1. tetracobalt nitride in #221, +1.5% biaxial strain in the (111) plane: r2SCAN meta-GGA lowest optical phonon frequency at Γ (imaginary shown as negative) 118.3 cm^-1
2. BaSrSeSO₈ in #156, +1% biaxial strain in the (10-10) plane, other dimensions held: GGA-PBEsol lowest optical phonon frequency at Γ (imaginary shown as negative) -47.02 cm^-1, ε∞ (isotropic average) 2.578, n∞ (orientational average) 1.606